With r2SCAN+rVV10, we obtain for a self-trapped electron in cadmium sulphide in P63mc (remark: no self-trapped carrier was found) a polaron stabilization energy of 0.00 eV.